compound	case	functional	remark	result
cyclo[C(CH3)(NCH3)N(CH3)SiH](ads) → SiHC(CH3)(NCH3)2(ads) on Ir(111)	-	r2SCAN+rVV10//rev-vdW-DF2	the same calculation in rev-vdW-DF2 missed its lab check; a bond is so stretched that an adsorbate may be little more than its pieces; only an estimate, as no saddle converged; a reactant or product has no intact minimum; further bonds break past the saddle	E_TS − E_IS, with the adsorbed reactant as initial state 1.10 eV
dissociation of adsorbed CCHCHCCHC to adsorbed CHCCHCHC and C on the Rh(111) surface with atomic oxygen preadsorbed at a coverage of 6.0 nm⁻²	slab cell with a surface area of 1.01 nm²	optB88-vdW//rev-vdW-DF2	the same calculation in rev-vdW-DF2 missed its lab check on clean surfaces' barriers; the layer rearranges into a higher form than its reference, and a lower one may exist	E_TS − E_IS, with the adsorbed reactant as initial state 1.44 eV; activation energy of the reverse reaction from the separately adsorbed products 0.97 eV; ΔE_a,app (covered − clean), with gas-phase reference states 1.26 eV